Simulation summary

Task: estimate the PET-MAD, on structures that it relaxed and DFT didn't result for the (001) surface of Sc3SiB6 [Pmma] (remark: on (001), next to Si).
Answer: co-adsorption energy of neighbouring H2O fragments from a machine-learning interatomic potential at its own optimised geometries -1.12 eV

Task: estimate the PET-MAD, on structures that it relaxed and DFT didn't result for a (0001)-oriented trigonal Hf5N6 surface [P-3m1] (remark: on (0001), O next to Hf, H to N).
Answer: co-adsorption energy of neighbouring H2O fragments from a machine-learning interatomic potential at its own optimised geometries -1.64 eV